vacancy-ordered double perovskite Rb₂WCl₆, neutral Rb self-interstitial (Rbᵢ), cell size N_atoms = 36 by r²SCAN (remark: doubtful: the average over energy may be far from the value at the Fermi level itself, and can even change the other way) => N(E) within ~0.4 eV of E_F 0.799 states/eV per atom
SnGe [P63mc], neutral Sn vacancy, 36-atom cell by GGA-PBEsol => average displacement of first-nearest-neighbor atoms away from the defect site -0.576 Å, displacement d_max of the most displaced host atom 0.684 Å
hafnium titanium tin oxide HfTi₂SnO₈ [P3m1] by GGA-PBE (remark: doubtful) => hole conductivity effective mass (directional harmonic mean) 1.587 mₑ
TaNbWSe₄S₂, neutral S monovacancy (V_S) (next to 2 Ta and 1 W) in a sheet, cell size N_atoms = 27 by HSE03 => theoretical largest energy gap near the Fermi level 1.104 eV, theoretical E_LUMO − E_HOMO 0.262 eV
2H-tungsten ditelluride by r2SCAN+rVV10 => theoretical band gap 0.91 eV; vs lab value: WTe2 (1T', 6-layer polytype): band gap 0.06 eV (quantum spin Hall monolayer on bilayer graphene/6H-SiC, scanning tunneling spectroscopy)
cubic scandium nitride, (001) facet, 11.2 Å thick film by GGA-PBEsol => work function φ 3.58 eV
calcium platinum oxide Ca₂Pt₃O₈ [R3̄m] by SevenNet-0 (machine-learned potential) => modulus of rigidity (Hill average) 37.46 GPa, polycrystalline Young's modulus (Hill) 102.0 GPa, elastic modulus C11 209.6 GPa, elastic modulus C12 125.0 GPa, elastic modulus C13 80.82 GPa, elastic modulus C33 147.6 GPa
ordered Sn₀.₂₅Si₀.₇₅ [P4̄m2] by rev-vdW-DF2 => theoretical E_LUMO − E_HOMO 0.193 eV
WC-type MoN [P-6m2], (11-20) surface, 8.5 Å film by DFT-LDA => work function φ 4.64 eV; vs lab value: MoN (phase not stated): work function 5.33 eV (capacitor top electrode material)
tetragonal strontium hafnate [I4/mcm], (100) facet, 5.7 Å thick film by GGA-PBEsol => conduction band minimum below the vacuum level 1.68 eV
cobalt nickel silicide Co₃NiSi₈ [Pm3̄m], As-on-Si substitution (As_Si), sublattice concentration 1/16 by WC (remark: doubtful: it includes the strain energy of another functional's geometry) => ΔE_sub 0.87 eV
B1 zinc oxide, (001) facet, 10.7 Å thick film by PW91 (remark: doubtful: it includes the strain energy of another functional's geometry) => specific surface energy 0.51 J m⁻²
H₂P₂ZrO₆, ultrathin sheet by GGA-PBE => conduction band minimum below the vacuum level 2.26 eV
costibite CoSbS [Pmn21] by GGA-PBE => N(E) within ~0.2 eV of E_F 0.159 states/eV per atom
MgCuO2 [I41/amd], neutral Cu vacancy, 32-atom cell, from the pure elements by DFT-LDA => formation energy E_f 0.88 eV
Sr-Mg compound SrMg [Pm3̄m], (110) facet, 8.9 Å thick film by DFT-LDA => N(E) within ~0.2 eV of E_F 1.199 states/eV per atom